Computed values

[rVV10] rhombohedral Sr3Bi2O4Te2 in R-3m, no. 166: elastic constant C13 = 26.44 GPa, elastic constant C33 = 63.47 GPa, elastic constant C44 = 13.68 GPa, Poisson's ratio (Hill average) = 0.316, longitudinal speed of sound in a polycrystal = 3.412 km/s, transverse speed of sound in a polycrystal = 1.771 km/s
[r2SCAN] monoclinic MnRh2SeO8 in P2/m, no. 10, on the lattice of MnRh2TeO8: net magnetic moment = 0.26 μB/atom
[GW (G₀W₀@r²SCAN)] SrIn2O4 in C2/m: theoretical band gap = 2.32 eV; vs observed: SrIn2O4 (tunnel structure, Pnma): band gap = 3.6 eV
[PET-OMAD-S (machine-learned potential)] Pb4SSeTe2 in I4/mmm: volume = 30.4 Å³/atom